{"compound": "Ge-Si bond breaking by OH⁻(aq) in SiGe modeled as a GeH(SiH3)2-SiH3 cluster", "system": "explicit solvation by 3 extra waters, 1 molar etchant, direct channel, not via an adduct", "method": "LC-ωPBE-D3(BJ)/SMD//B3LYP-D4", "remark": "this method missed its lab check", "Gibbs free energy of the reactant complex relative to the separated reactants at 25 °C [kJ/mol]": 30.9, "G_rel of the intermediate after bond scission and attachment of a new group to the center (25 °C, reference: separated reactants) [kJ/mol]": 130.9, "G_rel of the 2nd TS (H transfer, 25 °C, reference: reactants at infinite separation) [kJ/mol]": 138.7, "free energy of the product complex with respect to the isolated reactants at 25 °C [kJ/mol]": 43.8}
{"compound": "the aqueous cleavage of the Si-Br bond of SiH2(SiH3)-Br (a cluster model of silicon after a halogen's etch) by HF2⁻", "system": "3 further explicit waters, etchant at 1 mol/L, associative path", "method": "r2SCAN-D4/SMD//B3LYP-D4", "remark": "this method missed its lab check", "Gibbs free energy of the reactant complex relative to the separated reactants at 25 °C [kJ/mol]": 30.5, "ΔG_IM relative to the sum of the isolated reactants (adduct intermediate, T = 25 °C) [kJ/mol]": -22.7, "Gibbs energy of the second transition state relative to the separated reactants (Si-O forms and Si-Br breaks, 25 °C) [kJ/mol]": -1.7, "free energy of the product complex with respect to the isolated reactants at 25 °C [kJ/mol]": -37.6}
{"compound": "HBr attack on a Sn(OH)3-OSn(OH)3 cluster representing SnO2 with Sn–O bond rupture in aqueous medium", "system": "via initial addition of the incoming ligand to the metal, 1 M etchant as a preformed complex, 3 added explicit waters", "method": "r2SCAN-D4/SMD//B3LYP-D4", "remark": "this method missed its lab check; includes the metal's uptake of water; the metal may hold too few waters; forms with a further bridge, which can be much lower, were left out", "Gibbs free energy of the reactant complex relative to the separated reactants at 25 °C [kJ/mol]": -94.0, "G(TS1) − G(separated reactants) for Sn–Br bond formation with H transfer at 25 °C [kJ/mol]": -73.3, "Gibbs free energy change from the separated reactants to the bond-intact intermediate bearing a new non-water ligand on the metal center at 25 °C [kJ/mol]": -137.7, "ΔG‡(TS2) with respect to the separated reactants for Sn–O bond scission at 25 °C [kJ/mol]": -89.9, "free energy of the product complex with respect to the isolated reactants at 25 °C [kJ/mol]": -92.9}
{"compound": "the aqueous oxidation of the Si-Si bond of SiH2(OH)-SiH2BH3⁻ (a cluster model of boron-doped silicon) by peracetic acid", "system": "3 further explicit waters, etchant at 1 mol/L, multistep oxidation", "method": "ωB97M-V/C-PCM//B3LYP-D4", "remark": "this method missed its lab check", "Gibbs free energy of the reactant complex relative to the separated reactants at 25 °C [kJ/mol]": 21.4, "G(TS1) − G(separated reactants) for Si–O formation at 25 °C [kJ/mol]": 97.8, "ΔG_IM relative to the sum of the isolated reactants (adduct intermediate, T = 25 °C) [kJ/mol]": 43.6, "Gibbs energy of the second transition state relative to the separated reactants (2 Si-O bonds form, Si-Si breaks and O-O breaks, 25 °C) [kJ/mol]": 99.2, "free energy of the product complex with respect to the isolated reactants at 25 °C [kJ/mol]": -521.4}
{"compound": "the aqueous cleavage of the Ge-Si bond of Ge(SiH3)(OH)2-SiH3 (a cluster model of SiGe) by H2F3⁻", "system": "3 further explicit waters, etchant at 1 mol/L, direct path with no adduct", "method": "ωB97M-V/SMD//B3LYP-D4", "remark": "this method missed its lab check", "Gibbs free energy of the reactant complex relative to the separated reactants at 25 °C [kJ/mol]": 16.8, "Gibbs free energy of the first transition state (Ge–F formation, Ge–Si cleavage and H transfer) relative to the separated reactants at 25 °C [kJ/mol]": 136.7, "G_rel of the intermediate after bond scission and attachment of a new group to the center (25 °C, reference: separated reactants) [kJ/mol]": 133.5, "Gibbs free energy change from the isolated reactants to the second transition state (involving 2 H transfers) at 25 °C [kJ/mol]": 135.1, "free energy of the product complex with respect to the isolated reactants at 25 °C [kJ/mol]": -26.6}
{"compound": "acid hydrolysis of the Si–N bond in the SiCN cluster model Si(OH)3-N(CH3)2 by aqueous H3O⁺", "system": "1 M etchant, 3 more waters treated explicitly, associative channel", "method": "ωB97M-V/C-PCM//B3LYP-D4", "remark": "this method missed its lab check", "Gibbs free energy of the reactant complex relative to the separated reactants at 25 °C [kJ/mol]": -34.0, "G(TS1) − G(separated reactants) for Si–O formation at 25 °C [kJ/mol]": -24.0, "ΔG_IM relative to the sum of the isolated reactants (adduct intermediate, T = 25 °C) [kJ/mol]": -27.2, "relative Gibbs energy of TS2 at 25 °C (Si-N cleavage and 4 H transfers, separated reactants set to zero) [kJ/mol]": 6.6, "free energy of the product complex with respect to the isolated reactants at 25 °C [kJ/mol]": -103.3}
{"compound": "F⁻-induced Si–N bond scission in Si(NH2)2F-NHSiH3 (a cluster representing silicon nitride) in water", "system": "1 M etchant, 3 more waters treated explicitly, associative channel", "method": "LC-ωPBE-D3(BJ)/SMD//B3LYP-D4", "remark": "this method missed its lab check", "Gibbs free energy of the reactant complex relative to the separated reactants at 25 °C [kJ/mol]": 28.2, "G(TS1) − G(separated reactants) for Si–O bond formation with H transfer at 25 °C [kJ/mol]": 74.5, "relative free energy ΔG of the adduct IM1 at 25 °C (separated reactants taken as zero) [kJ/mol]": 54.7, "Gibbs free energy change from the isolated reactants to the second transition state (involving 2 H transfers) at 25 °C [kJ/mol]": 61.4, "Gibbs energy ΔG of the 2nd intermediate (addition complex) relative to the infinitely separated reactants at 25 °C [kJ/mol]": 0.4, "G(TS3, Si-F forming) − G(separated reactants) at 25 °C [kJ/mol]": 70.6}
{"compound": "Ge(OH)3-NH2 + H2O reaction (aq, Ge–N cleavage, cluster model of oxidized Ge nitride surface)", "system": "pure water, 3 explicit water molecules added, via the associative pathway", "method": "PBE0-D3(BJ)/SMD//B3LYP-D4", "remark": "this method missed its lab check", "Gibbs free energy of the reactant complex relative to the separated reactants at 25 °C [kJ/mol]": 3.0, "Gibbs free energy of the first transition state (Ge-O bond formation and 2 H transfers) relative to the separated reactants at 25 °C [kJ/mol]": 37.5, "ΔG_IM relative to the sum of the isolated reactants (adduct intermediate, T = 25 °C) [kJ/mol]": -13.3, "ΔG‡(TS2) with respect to the separated reactants for Ge–N bond scission at 25 °C [kJ/mol]": 6.0, "free energy of the product complex with respect to the isolated reactants at 25 °C [kJ/mol]": -18.6}
{"compound": "aqueous cleavage of the Si-O bond of Si(OH)-O at a corner of the cage Si4O6, whose other corners bear H (a cluster model of SiO2) by water", "system": "pure water, 3 explicit water molecules added, via the associative pathway", "method": "LC-ωPBE-D3(BJ)/SMD//B3LYP-D4", "remark": "this method missed its lab check", "Gibbs free energy of the reactant complex relative to the separated reactants at 25 °C [kJ/mol]": 15.0, "G(TS1) − G(separated reactants) for Si–O formation at 25 °C [kJ/mol]": 40.6, "relative free energy ΔG of the adduct IM1 at 25 °C (separated reactants taken as zero) [kJ/mol]": 24.5, "Gibbs energy ΔG of the 2nd intermediate (addition complex) relative to the infinitely separated reactants at 25 °C [kJ/mol]": 44.0, "Gibbs free energy of TS3 (Si-O bond cleavage and H transfer) relative to the separated reactants at 25 °C [kJ/mol]": 61.4, "free energy of the product complex with respect to the isolated reactants at 25 °C [kJ/mol]": -57.2}
{"compound": "aqueous-phase scission of the Si-O linkage by HF in the Si(CH3)2(OH)-OSi(OH)3 cluster representing a low-κ SiCOH dielectric", "system": "1 M etchant, 3 more waters treated explicitly, associative channel", "method": "r2SCAN-D4/SMD//B3LYP-D4", "remark": "this method missed its lab check", "Gibbs free energy of the reactant complex relative to the separated reactants at 25 °C [kJ/mol]": 4.5, "G(TS1) − G(separated reactants) for Si–F formation at 25 °C [kJ/mol]": 76.9, "ΔG_IM relative to the sum of the isolated reactants (adduct intermediate, T = 25 °C) [kJ/mol]": 63.8, "Gibbs free energy ΔG at 25 °C of the second transition state, in which the Si–O bond breaks and H is transferred, referenced to infinitely separated reactants [kJ/mol]": 70.0, "free energy of the product complex with respect to the isolated reactants at 25 °C [kJ/mol]": 3.6}
{"compound": "the aqueous cleavage of the Si-Si bond of SiH2-SiH2 in the ring SiH2(SiH2)3 (a cluster model of amorphous silicon) by HF", "system": "3 further explicit waters, etchant at 1 mol/L, associative path", "method": "ωB97M-V/SMD//B3LYP-D4", "remark": "this method missed its lab check", "Gibbs free energy of the reactant complex relative to the separated reactants at 25 °C [kJ/mol]": 29.3, "Gibbs free energy of the first transition state (Si-F bond formation and 2 H transfers) relative to the separated reactants at 25 °C [kJ/mol]": 72.0, "relative free energy ΔG of the adduct IM1 at 25 °C (separated reactants taken as zero) [kJ/mol]": 68.3, "G(TS2) − G(separated reactants) for the Si–Si bond-breaking step at 25 °C [kJ/mol]": 73.5, "relative Gibbs energy ΔG of INT2 (bond cleaved, incoming group bound to the central atom, 25 °C, separated reactants as zero) [kJ/mol]": 57.3, "ΔG‡ of TS3 (step with 2 H transfers) with respect to the separated reactants at 25 °C [kJ/mol]": 59.6}
{"compound": "HF attack on an YF2(H2O)-OY(OH)2(H2O) cluster representing Y2O3 with Y–O bond rupture in aqueous medium", "system": "explicit solvation by 3 further H2O, 1 mol dm⁻³ etchant, mechanism in which the metal first coordinates the new ligand", "method": "ωB97M-V/SMD//B3LYP-D4", "remark": "this method missed its lab check; includes the metal's uptake of water; the metal may hold too few waters; forms with a further bridge, which can be much lower, were left out", "Gibbs free energy of the reactant complex relative to the separated reactants at 25 °C [kJ/mol]": -110.6, "G(TS1) − G(separated reactants) for Y–F formation at 25 °C [kJ/mol]": -92.2, "ΔG of the first intermediate (bond unbroken, new non-aqua ligand on the metal) vs. separated reactants at 25 °C [kJ/mol]": -125.1, "Gibbs free energy of the second intermediate (bond intact, new non-water ligand on the metal) relative to the separated reactants at 25 °C [kJ/mol]": -83.5, "G_rel of the 3rd TS (Y-O bond-breaking step, T = 25 °C, zero at isolated reactants) [kJ/mol]": -78.3, "free energy of the product complex with respect to the isolated reactants at 25 °C [kJ/mol]": -87.9}